Calculated properties

## cubic Al$_4$BaSr in F$\bar{4}$3m, #216
r²SCAN results
lattice constant a: 8.391 Å

## cubic Cu$_4$NbRh in F$\bar{4}$3m, #216, Ir substituting for Rh, sublattice concentration 1/4
r²SCAN results
lattice constant a: 6.726 Å
⟨d$_{NN}$⟩ (dopant site, 16-fold coordination): 2.819 Å
per-atom volume change ΔV/V$_0$: -0.045 %

## tetragonal CoHfInRh in I$\bar{4}$m2, #119, Cu substituting for Co, sublattice concentration 1/8
r²SCAN results
lattice constant a: 4.506 Å
cell length c: 6.366 Å
⟨d$_{NN}$⟩ (dopant site, 8-fold coordination): 2.770 Å
per-atom volume change ΔV/V$_0$: 0.328 %

## monoclinic AuCsSeTe$_2$ in C2/c, #15, Ag substituting for Au, sublattice concentration 1/6
r²SCAN results
lattice constant a: 6.947 Å
lattice parameter b: 13.59 Å
cell length c: 8.325 Å
⟨d$_{NN}$⟩ (dopant site, 2-fold coordination): 2.673 Å
per-atom volume change ΔV/V$_0$: -0.090 %

## Ca2AgGa6Sn in C222, Ba substituting for Ca, 1 in 6
GGA-PBEsol results
lattice constant a: 6.179 Å
lattice parameter b: 6.170 Å
cell length c: 10.95 Å
⟨d$_{NN}$⟩ (dopant site, 16-fold coordination): 3.441 Å
per-atom volume change ΔV/V$_0$: 1.833 %

## rhombohedral Fe$_6$Ge$_4$Sc in R$\bar{3}$m, #166, Si substituting for Ge (10-fold site), sublattice concentration 1/16
r²SCAN results
remark: not the ground state
lattice constant a: 5.081 Å
cell length c: 20.13 Å
⟨d$_{NN}$⟩ (dopant site, 10-fold coordination): 2.539 Å
per-atom volume change ΔV/V$_0$: -0.505 %

## rhombohedral BiNi$_2$SbSc$_2$ in R3m, #160, Se substituting for Sb, dopant: Se, 25%
r²SCAN results
lattice constant a: 4.330 Å
cell length c: 21.23 Å
⟨d$_{NN}$⟩ (dopant site, 4-fold coordination): 2.628 Å
per-atom volume change ΔV/V$_0$: -1.159 %

## Fe2P-type Pd$_2$Si
r²SCAN results
lattice constant a: 6.471 Å
cell length c: 3.501 Å
observed: a = 6.493 Å (Fe2P type)